Computed values

At the DFT-HSE06 level, trigonal Ba₂PbTe₃ (P3̄m1, #164) shows an incompressibility of 34 GPa.